AlNSc2Zr [#123] by MS2 → heat of formation -1.07 eV/atom
zirconia [#61] by HISS → calculated bandgap energy 6.31 eV [experimental value: ZrO2 (phase not stated): band gap 5.8 eV (indirect)]
HfSSe5Zr2 [#156] by PBEsol+SOC (remark: doubtful: the gap is so narrow that the bands may be crossed or inverted) → calculated bandgap energy 0.10 eV
AlAs4Ga4InN2 [#1] by r2SCAN meta-GGA → crystal density 5.432 g/cm³, mean nearest-neighbour (NN) spacing 2.138 Å, lattice parameter a 6.484 Å, lattice parameter b 6.501 Å, c-axis lattice parameter 6.575 Å, ⟨dNN⟩ for Al 1.887 Å
CdHgZn2S4 [R3m], -1.5% uniaxial strain along [11-20] by r2SCAN meta-GGA → E_strained − E_unstrained 0.986 meV/atom, uniaxial normal stress (compression negative) -0.942 GPa
Ag2Ga2S3Te [C2] by HSE06 hybrid DFT → lattice parameter a 12.18 Å, lattice parameter b 5.832 Å, c-axis lattice parameter 6.049 Å, crystal density 5.046 g/cm³, mean nearest-neighbour (NN) spacing 2.404 Å, interaxial angle β in the conventional cell 117.6 deg
TiRhCuSi2 [I-4m2] by PET-OMat-S (machine-learned potential) → B0 160 GPa
Ba2RuS6Sr [#148] by HSE06 hybrid DFT (remark: not the ground state) → calculated bandgap energy 0.00 eV